Simulation summary

crystal & space group & system & theory & remark & result \\
\hline
trigonal Ta5Cr & P-3m1 & - & SCAN & - & density of states within about 0.2 eV of the Fermi level 1.146 states/eV per atom \\
monoclinic SnSiGe2 & Pm & uniaxial ε_[010] = +2%, ε⊥ = 0 & DFT-r2SCAN & without LO-TO splitting & highest zone-center phonon 377 cm-1 \\
BaTiN2 & I-42d & - & GLLB-SC & - & electron effective mass 2.01 m_e \\
monoclinic Pb7Sn3 & C2/m & +1% biaxial strain parallel to (001) & DFT-r2SCAN & - & volume 30.4 Å³/atom \\